Pd3Ni4Ge4Si (I4mm), (001) biaxial strain, ε = -1% by r2SCAN => a 5.219 angstrom, unit-cell parameter c 11.96 angstrom, ρ 8.893 g cm⁻³, average nearest-neighbor distance 2.414 angstrom, shortest Pd–neighbor distance in the first coordination shell 2.401 angstrom, longest center-to-vertex distance in the Pd coordination polyhedron 2.782 angstrom
Nb2MoVO8 (Pm), +2% uniaxial strain along [100] by PBEsol => a 4.892 angstrom, unit-cell edge length b 2.860 angstrom, unit-cell parameter c 9.470 angstrom, ρ 5.774 g cm⁻³, average nearest-neighbor distance 1.971 angstrom, shortest Nb–neighbor distance in the first coordination shell 1.950 angstrom